Calculated properties

At the transition-state theory on rev-vdW-DF2//r²SCAN+rVV10 level, the reaction Ru(PhEt)(Et-chd) → Ru(PhEt)* + Et-chd* (Ru(PhEt)(Et-chd) = (1-ethyl-1,4-cyclohexadiene)(ethylbenzene)ruthenium) at a full inhibitor layer of aniline (bound by aniline → C6H6N* + ½ H2; 5.4 per nm²), less one molecule per cell, on clean Cu(111) (1.48 nm² cell, gas at 10 Pa) (remark: not checked against measurements; a surface atom is drawn up, over an unknown barrier; from a constrained structure, not a true saddle; the inhibitors move aside, over an unknown barrier; with estimated vibrations) shows an Arrhenius activation energy for reaction from the adsorbed state (250 °C) of 3.29 eV, a log10 of the first-order rate constant for reaction of the adsorbed species, in s⁻¹, at 250 °C of -15.8 and a log10 of the reaction probability per impingement at T = 250 °C of -30.1.
According to transition-state theory on rev-vdW-DF2//r²SCAN+rVV10, HfCl4 adsorbed on a full inhibitor layer of FC6H4NH2 (bound by FC6H4NH2 + OH* → C6H5NF* + H2O; 3.3 per nm²), less one molecule per cell, on amorphous HfO2 with 6.7 OH/nm² (1.19 nm² cell) (remark: not checked against measurements; one patch of a glass that a learned potential made; with estimated vibrations) has a molecular desorption activation energy from the local Arrhenius slope at 250 °C of 2.29 eV, a log10(k_des/s⁻¹) for molecular desorption at 150 °C of -9.1, a log10(k_des/s⁻¹) for molecular desorption at 250 °C of -3.9 and a log10(k_des/s⁻¹) for molecular desorption at 350 °C of -0.3.
At the transition-state theory on optB88-vdW//r²SCAN+rVV10 (no better than guessing on published processes) level, the initial uptake of tetrakis(tert-butoxo)hafnium with no inhibitor on bare Cu(111) as against amorphous InGaZnO4 with 6.9 × 10¹⁴ OH/cm² (precursor at 10 Pa) (remark: r2SCAN+rVV10 missed its lab check on sticking probabilities; first steps on ideal surfaces, not a film's selectivity; one patch of a glass that a learned potential made; the slab has a lower form; this approach missed its lab check on selectivity; uptake on InGaZnO4 may be too high) shows a base-10 logarithm of the uptake rate on Cu(111) relative to InGaZnO4 at 150 °C of -0.5.
According to r²SCAN+rVV10, the reaction O-H* + MoO2Cl2 → O-MoO2Cl* + HCl at a full inhibitor layer of butylphosphonic acid (bound by BuPO3H2 + OH* → PC4H10O3* + H2O; 1.4 per nm²), less one molecule per cell, on W native oxide, modeled as a-WO3 with 4.1 OH/nm² (1.46 nm² cell) (remark: not checked against measurements; one patch of a glass that a learned potential made) has a reaction energy from the separated reactants to the adsorbed products of -0.48 eV and a reaction energy to the fully separated products, referenced to the separated reactants of -0.23 eV.
According to r²SCAN+rVV10, the reaction [C7H8N]* + Ru(tmm)(CO)3 → [C7H8N]Ru(tmm)(CO)2* + CO (Ru(tmm)(CO)3 = tricarbonyl(trimethylenemethane)ruthenium) at a full inhibitor layer of p-toluidine (bound by toluidine → C7H8N* + ½ H2; 1.9 per nm²) on clean Ru(0001) (1.57 nm² cell) (remark: not checked against measurements; an unconfirmed saddle) has a saddle-point energy relative to the isolated reactants of 1.00 eV and an activation barrier from the adsorbed state of 1.60 eV.
At the r²SCAN+rVV10 level, the reaction O-H* + Ru(tmm)(CO)3 → O-Ru(CO)3(tmm·H)* (Ru(tmm)(CO)3 = tricarbonyl(trimethylenemethane)ruthenium) at a full inhibitor layer of (3-aminopropyl)triethoxysilane (bound by APTES + H* → SiC7H18NO2* + C2H6O; 0.7 per nm²) on methylated a-SiO2 representing SiOCH, with surface densities of 2.8 nm⁻² for Si-CH3 and 1.4 nm⁻² for OH (1.45 nm² cell) (remark: one patch of a glass that a learned potential made; the slab may have a lower form) shows a TS bond length of the reacting H–C pair of 1.91 Å, a TS bond length of the reacting Ru–O pair of 2.73 Å, a TS bond length of the reacting O–H pair of 0.99 Å and a TS bond length of the reacting Ru–C pair of 3.14 Å.
According to transition-state theory on rev-vdW-DF2//r²SCAN+rVV10, the reaction Ir(acac)3 → IrC5H7O2* + C5H7O2* + C5H7O2* (in which further bonds part too; Ir(acac)3 = tris(acetylacetonato)iridium) on bare TiN(100) surface (1.78 nm² cell, gas at 10 Pa) (remark: this method missed its lab check on sticking probabilities; a structure isn't fully relaxed; the adsorbed molecule has a nearly broken bond) has an Arrhenius activation energy for reaction from the adsorbed state (250 °C) of 0.15 eV and a log10 of the first-order rate constant for reaction of the adsorbed species, in s⁻¹, at 250 °C of 12.6.
According to optB88-vdW//r²SCAN+rVV10, AlCl3 adsorbed on a full inhibitor layer of (dimethylamino)trimethylsilane (bound by SiMe3(NMe2) → SiC5H14N* + ½ H2; 2.0 per nm²) on bare Mo(110) (1.54 nm² cell) (remark: not checked against measurements; the inhibitors move aside, over an unknown barrier) has a molecular adsorption energy, E(surface + molecule) − E(surface) − E(molecule) of -2.01 eV.
At the transition-state theory on optB88-vdW//r²SCAN+rVV10 level, the reaction N-H* + Si(NCO)4 → N-Si(NCO)3* + HNCO on a-Si3N4 with an areal density of 4.3 per nm² for NH2 and 4.3 per nm² for NH (1.16 nm² cell, gas at 10 Pa) (remark: r2SCAN+rVV10 missed its lab check on sticking probabilities; its edge-sharing tetrahedra may be unusually reactive; one patch of a glass that a learned potential made; the slab has a lower form) shows an Arrhenius activation energy for reaction from the adsorbed state (250 °C) of 0.39 eV, a log10 of the first-order rate constant for reaction of the adsorbed species, in s⁻¹, at 250 °C of 7.4, a log10 of the backward rate constant (s⁻¹) at 250 °C of 2.6 and a log10 of the reaction probability per impingement at T = 250 °C of -2.8.
According to rev-vdW-DF2//r²SCAN+rVV10, the reaction [C4H9S]* + AlMe2(OiPr) → Me* + [C4H9S]AlMe(OiPr) (AlMe2(OiPr) = isopropoxodimethylaluminium) at a full inhibitor layer of butanethiol (bound by BuSH → C4H9S* + ½ H2; 6.1 per nm²), less one molecule per cell, on clean W(110) (1.48 nm² cell) (remark: not checked against measurements; the reference layer relaxed to a lower form) has a reaction energy to the fully separated products, referenced to the separated reactants of 1.63 eV.
According to transition-state theory on optB88-vdW//r²SCAN+rVV10, the reaction [C2H3O2]* + MoCl5 → Cl* + [C2H3O2]MoCl4* at a full inhibitor layer of acetic acid (bound by AcOH + OH* → C2H3O2* + H2O; 4.1 per nm²) on a-MoO3 surface (4.1 OH nm⁻²) representing the native oxide of molybdenum (1.46 nm² cell, gas at 10 Pa) (remark: not checked against measurements; a structure isn't fully relaxed; from a constrained structure, not a true saddle; one patch of a glass that a learned potential made; the reference layer relaxed to a lower form; with estimated vibrations) has a log10 of the first-order rate constant for reaction of the adsorbed species, in s⁻¹, at 400 °C of 3.4.
At the transition-state theory on optB88-vdW//r²SCAN+rVV10 level, H2 adsorbed on amorphous Al2O3 with 7.2 OH per nm², carrying the product of O-H* + MoCp2H2 → O-MoH2(C5H5)* + CpH (1.11 nm² cell, gas at 10 Pa) (remark: not checked against measurements; one patch of a glass that a learned potential made; the slab has a lower form) shows a log10(θ) at adsorption-desorption equilibrium for the intact molecule, 250 °C, reactions ignored of -7.2.
At the transition-state theory on optB88-vdW//r²SCAN+rVV10 level, H2O adsorbed on a full inhibitor layer of (dimethylamino)trimethylsilane (bound by SiMe3(NMe2) → SiC5H14N* + ½ H2; 2.0 per nm²) on bare Co(0001) (1.47 nm² cell, gas at 10 Pa) (remark: r2SCAN+rVV10 missed its lab check on layers' densities and losses) shows a log10(θ) at adsorption-desorption equilibrium for the intact molecule, 250 °C, reactions ignored of -6.5.
According to r²SCAN+rVV10, the reaction HfCpCl3 → C5H4Cl3Hf* + H* (by C-H scission, on the surface's metal atoms; HfCpCl3 = trichloro(cyclopentadienyl)hafnium) on bare cubic TaN(100), distorted (1.54 nm² cell) (remark: not checked against measurements; a structure isn't fully relaxed; the ideal slab's distortion is peculiar to this cell) has a reaction energy from the separated reactants to the adsorbed products of -4.16 eV.
At the transition-state theory on optB88-vdW//r²SCAN+rVV10 level, the reaction Si-H* + MoCl5 → Si-Cl* + MoHCl4 at a full inhibitor layer of (dimethylamino)trimethylsilane (bound by SiMe3(NMe2) + H* → SiC3H9* + C2H7N; 3.4 per nm²) on silicon (100)-(2×1) surface in which every dimer carries one OH group and one hydrogen atom (OH always on the same side of the row) (1.18 nm² cell, gas at 10 Pa) (remark: not checked against measurements; from a constrained structure, not a true saddle; with estimated vibrations) shows an Arrhenius activation energy for reaction from the adsorbed state (400 °C) of 3.95 eV, a log10 of the first-order rate constant for reaction of the adsorbed species, in s⁻¹, at 400 °C of -17.1 and a log10 of the reaction probability per impingement at T = 400 °C of -28.7.
According to rev-vdW-DF2//r²SCAN+rVV10, H2O adsorbed on a full inhibitor layer of trimethoxy(propyl)silane (bound by Si(nPr)(OMe)3 → SiC5H13O2* + CH3O*; 1.3 per nm²) on bare C54-TiSi2(001) (1.57 nm² cell) (remark: r2SCAN+rVV10 missed its lab check on layers' densities and losses; the slab has a lower form) has a molecular adsorption energy, E(surface + molecule) − E(surface) − E(molecule) of -0.81 eV.